## Dy3Pd2Ga9 [Immm]
DFT-r2SCAN results
permittivity at 633 nm (ε1): 0.98
permittivity at 633 nm (ε2): 35